First-principles data

Compound	Symmetry	System	Theory	Remark	Cell spin magnetic moment [Bohr magnetons]	max. atomic spin moment m_s [Bohr magnetons]
monoclinic AlBN2	Cm	neutral B vacancy (site 2 of 2), biaxial ε_∥ = -0.5%, (001) plane in the ordered lattice's basis, cell size 32 atoms	RPBE	-	3	0.737
rhombohedral LaYO3	R32	Ba-for-Y substitution, substituted fraction x = 1/6	r2SCAN	-	1	0.144
AlCl3	-	Ge-for-Al substitution in a sheet, doped with 12.5% germanium	PBEsol	-	1	0.264
trigonal HfSiC2	P3m1	N-for-C substitution (next to 4 Si), doped with 6.25% nitrogen	PBE	doubtful	1	0.205
rhombohedral In3AlO6	R3	neutral In vacancy (site 2 of 3), 40 atoms/cell	optB88-vdW	-	3	0.503
moissanite-6H (SiC)	-	N-for-C substitution (site 3 of 3), substituted fraction x = 1/24	PW91	doubtful	0.217	0.012
monoclinic Al2PAs	Cm	neutral As vacancy, biaxially strained by -3.6% in the (11-20) plane ({110} in cubic notation), cell of 36 atoms	PBE	doubtful	0.105	0.009
trigonal InAlN2	P3m1	neutral Al vacancy, 36 atoms/cell	PBEsol	doubtful: the moment doesn't fit the electron count, so bands are partly filled on this k-mesh	2.821	0.408
cubic Cu2O	Pn-3m	Mn-for-Cu substitution, substituted fraction x = 1/32	PBE+U	doubtful: the moment doesn't fit the electron count, so bands are partly filled on this k-mesh	4.25	4.357
rhombohedral MnZrO3	R3c	Ga-for-Mn substitution, substituted fraction x = 1/8	PBE	-	4.003	4.341
monoclinic InAl5As6	Cm	neutral Al vacancy (site 4 of 5), 36 atoms/cell	PBEsol	doubtful	0.258	0.042
tetragonal TiGeO4	P-421m	neutral Ge vacancy, 24 atoms/cell	PBEsol	-	3.964	0.936
monoclinic CoC2N2S2	C2/m	neutral S vacancy, 28 atoms/cell	PBE	-	4.001	0.879
monoclinic SbBr3	C2/m	Te-for-Br substitution (site 2 of 2), substituted fraction x = 1/24	PBE+D3(BJ)	-	1	0.407
hexagonal CsLuAsBr	P-6m2	neutral interstitial O atom, 32 atoms/cell	BLYP	doubtful: the moment doesn't fit the electron count, so bands are partly filled on this k-mesh	1.899	1.007
Sc2InAlO6	R3	Cd substituting for Al, 1 in 4	r2SCAN	-	1	0.129